First-principles data

At the PBEsol level, AlFeLa2O6 in No. 87 (remark: not the ground state; doubtful) shows an effective mass of electrons of 1.93 m_0. According to r2SCAN, a (100)-cut slab of In8Se (around 11 angstroms thick, outermost indium swapped out for gallium) has a near-Fermi-level density of states (DOS, window half-width ≈ 0.2 eV) of 0.401 states/eV per atom. According to PBEsol, the (001) B12Hf surface in No. 225 (3.7-Å-thick slab) has an E_vac − EF of 6.0 eV. According to r2SCAN, Mn-site Mg (Mg(Mn)) in Mn2NbV in No. 123 (Mg doping level: 6.25%) has a unit-cell edge length a of 2.970 angstrom, a c-axis lattice parameter of 5.959 angstrom, a ⟨d⟩ from the doped site to its 14 NNs of 2.792 angstrom and an atomic volume change ΔΩ/Ω0 of 1.504 %. At the r2SCAN level, RuSiY in No. 129 shows a mean atomic volume of 19 Å³ per atom. At the r2SCAN level, Ni substituting for Zn in Hf4ZnInN2 in P-6m2 (1 in 4) shows a near-Fermi-level density of states (DOS, window half-width ≈ 0.4 eV) of 0.326 states/eV per atom. At the PBEsol level, Ti2NbMoSe8 in Cm shows a near-Fermi-level density of states (DOS, window half-width ≈ 0.4 eV) of 0.645 states/eV per atom and a maximum local spin moment of 0.000 μB. According to HSE06, the (11-20) surface of K6O2Se in P-31m (13.8 Å film) has a calculated energy gap of 1.8 eV. According to r2SCAN, the (010) GeSe2Te3Y6 surface in No. 12 (18.6-Å-thick slab) has an avg. NN distance rNN of 2.887 angstrom, a film thickness (nucleus to nucleus) of 17.25 angstrom and a minimum distance between any two atoms of 2.732 angstrom. According to MACE-MPA-0 (machine-learned potential), C2Cr2MoNb in No. 99 has a bulk modulus of 305 GPa. According to r2SCAN, C-site P (PC) (next to 1 H) in ZnC4H2O4 in No. 15 (1 of 16 replaced) has a calculated largest Eg near the Fermi energy of 1.640 eV and a calculated E_LUMO − E_HOMO of 1.509 eV. Experiment gives SnS2 (P-3m1) a density of 4.6 g/cm³. According to r2SCAN, SnS2 in Fd-3m has a unit-cell edge length a of 10.43 angstrom, a density of 4.279 g cm⁻³, an avg. NN distance rNN of 2.577 angstrom and an average distance d_avg from Sn to the 6 nearest atoms of 2.577 angstrom. At the r2SCAN level, HgMgPb2S2Se2 in No. 10 shows a Debye temperature from elastic wave velocities of 202.2 K. At the PBEsol+DMFT level, the (001) FeGeHf surface in No. 129 (12.4-Å-thick slab) shows a largest long-lived d-shell local moment in the paramagnetic state of 0.185 μB, a max. d-shell μ_inst of 1.709 μB and a quasi-particle mass in units of the bare band mass of 1.272. According to SevenNet-0 (machine-learned potential), Ga-site Sn (SnGa) (site 4 of 4) in Al3Ga7 in No. 2 (1 of 28 replaced) has an energy of substitution of 0.2 eV. At the HSE06 level, MnNb2Si2 in No. 127 (remark: not the ground state; doubtful: it includes the strain energy of another functional's geometry) shows an enthalpy of formation of -0.6 eV per atom. According to PBEsol+DMFT, the (100) surface of MnCo4Ni4 in I4/mmm (3.7 Å film) has a largest long-lived d-shell local moment in the paramagnetic state of 3.446 μB and a max. d-shell μ_inst of 3.614 μB. At the r2SCAN+rVV10 level, a neutral vacant Ni site (VNi) (site 3 of 3) in Ni3Pt in No. 139 (in the nickel-rich limit, using a cell of 32 atoms) (remark: doubtful: it includes the strain energy of another functional's geometry) shows a ΔEf of 1.4 eV. At the r2SCAN level, Mo-site Co (CoMo) in MoNTa in No. 129 (1 of 8 replaced) shows a unit-cell edge length a of 3.061 angstrom, a c-axis lattice parameter of 7.805 angstrom, an avg. dopant–NN distance of 2.134 angstrom and an atomic volume change ΔΩ/Ω0 of -1.163 %. In experiments on undoped CdS (β), the band gap is 2.5 eV (single crystal). According to HSE06, Cd-site Te (TeCd) in B1 CdS (1 of 16 replaced) has a calculated largest Eg near the Fermi energy of 1.057 eV and a calculated E_LUMO − E_HOMO of 0.000 eV. At the HSE03 level, Zr-site Ta (TaZr) (site 2 of 2) in AsAuC2Zr4 in No. 187 (1 of 16 replaced) shows a near-Fermi-level density of states (DOS, window half-width ≈ 0.4 eV) of 0.449 states/eV per atom. According to HSE06, MgAlFe2Ni4C2 in I4/mmm has a mean atomic volume of 10 Å³ per atom. At the HSE03 level, Cr-site W (WCr) in CrFeLaP2 in No. 119 (1 of 5 replaced) shows a near-Fermi-level density of states (DOS, window half-width ≈ 0.4 eV) of 0.374 states/eV per atom, a DOS spin polarization near EF of 5.05 %, a total magnetic moment per cell of 18.93 μB and a maximum local spin moment of 2.282 μB. At the r2SCAN level, Au-site Ag (AgAu) (5-fold site) in AlAu3Sr2Zn4 in No. 21 (1 of 9 replaced) (remark: doubtful: the cells may differ in a second way, such as a distortion that only some of them made, so their differences needn't come from the stated change) shows a near-Fermi-level density of states (DOS, window half-width ≈ 0.4 eV) of 0.420 states/eV per atom.